formula  space group  functional  remark  result
orthorhombic NbTiN2  Pmc21, no. 26  MS1  -  mean density of states in a window of roughly ±0.2 eV centred on EF 0.586 states/eV per atom
SrCuGe3  I4mm  PBEsol  -  min. optical phonon freq. at Γ (imag. as negative) 95.34 cm⁻¹; phonon-limited in-plane resistivity ρab at 300 K 11.49 micro-ohm cm; phonon-limited resistivity along the c axis at 300 K 78.65 micro-ohm cm; electron-phonon coupling constant λ 0.372; electron mean free path at 300 K 11.52 nm
Ba2RhPd  R3m  PBEsol  -  mean density of states in a window of roughly ±0.2 eV centred on EF 0.682 states/eV per atom; average electron speed at the Fermi level 2.627 10⁵ m/s
trigonal BeCd2SSe2  P3m1, no. 156  LAK  doubtful: it includes the strain energy of another functional's geometry  ΔEf -0.44 eV atom⁻¹